Calculated properties

Al<sub>3</sub>Ti in No. 139, titanium-on-aluminum antisite defect (Ti<sub>Al</sub>), Al 2b site, D0_22 structure / RPBE + dilute-defect thermodynamics (remark: not checked against measurements) / effective defect formation energy in the stoichiometric compound at low temperature 1.20 eV
Cu<sub>3</sub>Al in No. 59, copper vacancy defect (Vac<sub>Cu</sub>), 4e Cu sublattice, a axis shorter than b axis / r²SCAN + dilute-defect thermodynamics (remark: not checked against measurements) / effective defect formation energy in the stoichiometric compound at low temperature 1.05 eV
ScAl in No. 221, aluminum vacancy defect (Vac<sub>Al</sub>) / RPBE + dilute-defect thermodynamics (remark: not checked against measurements) / effective defect formation energy in the stoichiometric compound at low temperature 0.74 eV
CoSi<sub>2</sub> in No. 225, cobalt-on-silicon antisite defect (Co<sub>Si</sub>) / PBEsol + dilute-defect thermodynamics (remark: not checked against measurements) / effective defect formation energy in the stoichiometric compound at low temperature 2.61 eV
NiSi in Pnma, Ni on Si's site / RPBE + dilute-defect thermodynamics (remark: not checked against measurements) / effective defect formation energy in the stoichiometric compound at low temperature 1.54 eV
Rh<sub>2</sub>Si in No. 62, silicon-on-rhodium antisite defect (Si<sub>Rh</sub>), Wyckoff 4c site of Rh, shortest interatomic distance 2.39 Å (to Si) / RPBE + dilute-defect thermodynamics (remark: not checked against measurements) / effective defect formation energy in the stoichiometric compound at low temperature 2.56 eV
Al2Ti in Cmmm, Al vacancy, the 2d Al site, with the a axis shorter than b / RPBE + dilute-defect thermodynamics (remark: not checked against measurements) / effective defect formation energy in the stoichiometric compound at low temperature 1.60 eV
TiSi<sub>2</sub> in No. 63, interstitial silicon (Si<sub>i</sub>) / PBEsol + dilute-defect thermodynamics (remark: not checked against measurements) / effective defect formation energy in the stoichiometric compound at low temperature 4.44 eV
CuAl in C2/m, Cu vacancy, the 4i Cu site whose nearest neighbor is Al at 2.49 Å, cell with β = 125° / PBEsol + dilute-defect thermodynamics (remark: not checked against measurements) / effective defect formation energy in the stoichiometric compound at low temperature 0.42 eV
Ni<sub>5</sub>Al<sub>3</sub> in No. 65, nickel vacancy defect (Vac<sub>Ni</sub>), Ni 2a site, a < b / RPBE + dilute-defect thermodynamics (remark: not checked against measurements) / effective defect formation energy in the stoichiometric compound at low temperature 1.29 eV
Al<sub>3</sub>V in No. 139, vanadium vacancy defect (Va<sub>V</sub>), D0₂₂ phase / r²SCAN + dilute-defect thermodynamics (remark: not checked against measurements) / effective defect formation energy in the stoichiometric compound at low temperature 1.37 eV
TiSi in Pnma, interstitial Ti, having pushed one Si off its site / PBEsol + dilute-defect thermodynamics (remark: not checked against measurements; it's magnetic in only some functionals) / effective defect formation energy in the stoichiometric compound at low temperature 5.82 eV
Al<sub>6</sub>Re in No. 63, rhenium-on-aluminum antisite defect (Re<sub>Al</sub>), crystallographic Al site with multiplicity 8 and Wyckoff letter e / RPBE + dilute-defect thermodynamics (remark: not checked against measurements) / effective defect formation energy in the stoichiometric compound at low temperature 2.26 eV
OsSi in No. 221, osmium-on-silicon antisite defect (Os<sub>Si</sub>) / r²SCAN + dilute-defect thermodynamics (remark: not checked against measurements) / effective defect formation energy in the stoichiometric compound at low temperature 4.53 eV
RhSi in No. 62, interstitial silicon (Si<sub>i</sub>) / PBEsol + dilute-defect thermodynamics (remark: not checked against measurements; may not be converged with the cell's size; may depend on the cell's size) / effective defect formation energy in the stoichiometric compound at low temperature 2.91 eV
Al<sub>2</sub>Lu in No. 227, interstitial aluminum (Al<sub>i</sub>) / RPBE + dilute-defect thermodynamics (remark: not checked against measurements; a host atom left its site as it relaxed) / effective defect formation energy in the stoichiometric compound at low temperature 3.67 eV
TaSi<sub>2</sub> in No. 180, interstitial tantalum (Ta<sub>i</sub>) / PBEsol + dilute-defect thermodynamics (remark: not checked against measurements; may not be converged with the cell's size) / effective defect formation energy in the stoichiometric compound at low temperature 6.90 eV
Hf<sub>2</sub>Si in No. 140, silicon-on-hafnium antisite defect (Si<sub>Hf</sub>) / r²SCAN + dilute-defect thermodynamics (remark: not checked against measurements) / effective defect formation energy in the stoichiometric compound at low temperature 2.70 eV
ZrSi2 in Cmcm, Si vacancy, the 4c Si site whose nearest neighbor is Si at 2.39 Å / PBEsol + dilute-defect thermodynamics (remark: not checked against measurements) / effective defect formation energy in the stoichiometric compound at low temperature 1.22 eV
Ni<sub>2</sub>Al<sub>3</sub> in No. 164, aluminum vacancy defect (Vac<sub>Al</sub>), Al 2d site / PBEsol + dilute-defect thermodynamics (remark: not checked against measurements) / effective defect formation energy in the stoichiometric compound at low temperature 2.91 eV
Al<sub>2</sub>Sc in No. 227, interstitial aluminum (Al<sub>i</sub>) / r²SCAN + dilute-defect thermodynamics (remark: not checked against measurements; a host atom left its site as it relaxed) / effective defect formation energy in the stoichiometric compound at low temperature 3.89 eV
Cu<sub>2</sub>Al<sub>3</sub> in No. 164, interstitial aluminum (Al<sub>i</sub>) / r²SCAN + dilute-defect thermodynamics (remark: not checked against measurements) / effective defect formation energy in the stoichiometric compound at low temperature 1.42 eV
LaSi<sub>2</sub> in No. 141, interstitial lanthanum (La<sub>i</sub>) / RPBE + dilute-defect thermodynamics (remark: not checked against measurements; may not be converged with the cell's size) / effective defect formation energy in the stoichiometric compound at low temperature 6.80 eV
CaSi in No. 63, interstitial silicon (Si<sub>i</sub>) / PBEsol + dilute-defect thermodynamics (remark: not checked against measurements) / effective defect formation energy in the stoichiometric compound at low temperature 2.49 eV